intermetallic ScZn₁₁Al (C2/m), (010)-oriented surface, sites: 1 / RPA, on RPBE's structures (remark: relaxed again to a volume 8% larger than its try's) / adsorption energy of Cl in the RPA -1.56 eV / adsorption energy of OH in the RPA -0.81 eV / adsorption energy of Cl less that of OH in the RPA -0.75 eV
ZrGeSi (Cmcm), (010)-oriented surface, sites: 1 / RPA, on RPBE's structures / adsorption energy of Cl in the RPA -0.41 eV
spinel CuCr₂Se₄, (111)-oriented surface, sites: 1 / RPA, on RPBE's structures / adsorption energy of Cl in the RPA -1.20 eV